Calculated properties

Q: What does GGA-PBEsol give for Cl_{S} (7-fold site) in Na2PtS2 (Cmc21) (1 of 12 replaced)?
A: The computed widest gap near the Fermi level is 0.775 eV and the computed gap between filled and empty levels is 0.000 eV.

Q: What does PET-MAD-S 1.6 (machine-learned potential) give for AsHKNa (P3m1)?
A: The elastic constant C44 is 4.55 GPa, the Poisson's ratio (Hill average) is 0.264, the longitudinal speed of sound in a polycrystal is 3.727 km/s, the transverse speed of sound in a polycrystal is 2.109 km/s and the elastic Debye temperature is 241.6 K.